Computed values

Q: What does r2SCAN give for Ag3InGa9 in C2/m?
A: The states at the Fermi level is 0.36 per eV per atom.

Q: What does r2SCAN give for Nb3Pt4Al2 in C2/m?
A: The states at the Fermi level is 0.34 per eV per atom.

Q: What does r2SCAN give for Sr2ZnSn3 in Cm?
A: The states at the Fermi level is 0.27 per eV per atom.

Task: estimate the r2SCAN result for Hf2Fe3Ru in P63/mmc.
Answer: states at the Fermi level 0.52 per eV per atom

Task: estimate the r2SCAN result for Sc6Ir2O in P21/c.
Answer: states at the Fermi level 0.72 per eV per atom

Q: What does r2SCAN give for Y5S4 in R-3m?
A: The states at the Fermi level is 0.52 per eV per atom.

Q: What does r2SCAN give for MnIr3 in C2/m?
A: The states at the Fermi level is 0.68 per eV per atom.

Q: What does r2SCAN give for WAs2 in Cmc21?
A: The states at the Fermi level is 0.18 per eV per atom.

Task: estimate the r2SCAN result for GdY2Mg3Pd2Ag in Amm2.
Answer: states at the Fermi level 0.74 per eV per atom

Q: What does r2SCAN+rVV10 give for Sr6Pd2Cu in C2/m?
A: The states at the Fermi level is 0.55 per eV per atom.

Task: estimate the r2SCAN result for V4Ga3Al in Pm.
Answer: states at the Fermi level 0.34 per eV per atom

Q: What does r2SCAN give for BaPdZn2Ga in P4/mmm?
A: The states at the Fermi level is 0.60 per eV per atom.

Task: estimate the r2SCAN result for Sc5CoRu4 in P4/mmm.
Answer: states at the Fermi level 0.62 per eV per atom

Task: estimate the r2SCAN result for Sc2MgZr3 in Cmcm.
Answer: states at the Fermi level 0.95 per eV per atom

Task: estimate the r2SCAN result for MgFe2Pd8 in C2/m.
Answer: states at the Fermi level 0.53 per eV per atom

Q: What does r2SCAN give for La5Ge3Se in P63/mcm?
A: The states at the Fermi level is 0.56 per eV per atom.

Task: estimate the r2SCAN result for CaMg5 in F-43m.
Answer: states at the Fermi level 0.41 per eV per atom

Q: What does r2SCAN give for Ba2Ir3As4 in Fmmm?
A: The states at the Fermi level is 0.72 per eV per atom.

Q: What does r2SCAN+rVV10 give for Ba8RhCu2 in C2/m?
A: The states at the Fermi level is 0.60 per eV per atom.

Q: What does r2SCAN give for MnPd2Pt5 in I4/mmm?
A: The states at the Fermi level is 0.87 per eV per atom.

Q: What does r2SCAN give for Co3Pd3Pt2 in Cmmm?
A: The states at the Fermi level is 0.58 per eV per atom.

Task: estimate the r2SCAN result for Ag12Ga3Sn in P4/mmm.
Answer: states at the Fermi level 0.32 per eV per atom

Q: What does r2SCAN give for Mg6Ni7Al16 in Fm-3m?
A: The states at the Fermi level is 0.29 per eV per atom.

Task: estimate the r2SCAN result for SrPtAuIn in R3m.
Answer: states at the Fermi level 0.43 per eV per atom

Q: What does r2SCAN give for Mn4Fe2P3 in Amm2?
A: The states at the Fermi level is 0.43 per eV per atom.

Q: What does r2SCAN+U give for Ca2MnIrO6 in C2/m?
A: The states at the Fermi level is 0.13 per eV per atom.

Q: What does r2SCAN give for CaCuSn2 in Immm?
A: The states at the Fermi level is 0.29 per eV per atom.

Task: estimate the r2SCAN result for Cr3Ga4 in C2/m.
Answer: states at the Fermi level 0.38 per eV per atom

Task: estimate the r2SCAN result for Y3ZnGa3Sn2 in P-62m.
Answer: states at the Fermi level 0.37 per eV per atom

Task: estimate the r2SCAN result for Pd4Pt7In in P-1.
Answer: states at the Fermi level 1.29 per eV per atom

Task: estimate the r2SCAN result for Ba4Mg3In in P4/mmm.
Answer: states at the Fermi level 0.76 per eV per atom

Task: estimate the r2SCAN result for LiBa5Nb4O15 in R-3m.
Answer: states at the Fermi level 0.11 per eV per atom